calcium bismuth gallium oxide CaBiGaO₅ (C2/c) by r2SCAN → volume 13.7 Å³/atom
scandium plutonium oxide Sc₆PuO₁₂ (R3̄) by r²SCAN+U → volume 11.8 Å³/atom
titanium vanadium antimonide Ti₆VSb₂ (P6̄2m) by r2SCAN → volume 18.0 Å³/atom
C₂₄H₂₂Na₂O₁₂P₄ (P1̄) by r²SCAN+rVV10 → volume 9.7 Å³/atom